Simulation summary

1T-HfSe2 by rev-vdW-DF2 => density 7.48 g/cm³, energy above competing phases -164 meV/atom [experiment: density = 7.46 g/cm³]
Ni4SiZn3 (P4/mmm) by r2SCAN meta-GGA => density 8.34 g/cm³, energy above competing phases 24 meV/atom, cohesive energy 3.79 eV/atom, states at Fermi level 0.36 per eV per atom